Computed values

Calculations on a freestanding (001) thin film (t = 1.17 nm) of tantalum arsenide (I4_1md, #109) (non-symmetric slab, 8 layers of atoms, tantalum-terminated upper face decorated with ordered fluorine adatoms (8.4 nm⁻²), at 300 K, current parallel to the less resistive <100> axis in the film plane) with RPBE on rescaled r²SCAN geometries (remark: not checked against measurements; for the clean film: a lower magnetic state may have been missed) yield a ballistic conductance ratio G/G_clean (same crystallographic direction) of 1.15.